Formula  Symmetry  Theory  Bulk elastic modulus [GPa]
Ca3Pd4Si4  Immm  DFT (r2SCAN)  95